Computed values

Within PET-MAD-S 1.6 (machine-learned potential), Bi₂Si₃S₉ (P6₃/m, hexagonal) is found to have an energy of formation of -0.56 eV/atom. A (010) slab of magnesium indium bromide (MgInBr₃) (Pnma, orthorhombic) (5.9 Å film) was studied in AM05, where its calculated smallest direct gap equals 3.481 eV. Within OFR2, a Ta dopant on a Te site in Fr₄TeO₅ (I4, tetragonal) (1 in 4) (remark: doubtful: the cell's symmetry or starting geometry may have kept it from a lower structure) is found to have a largest spin moment on one atom of 0.222 μB. PdNiGeSi (Pmc2₁, orthorhombic) was studied in DFT (PBEsol), where its density of states within about 0.2 eV of the Fermi level equals 0.251 states/eV per atom.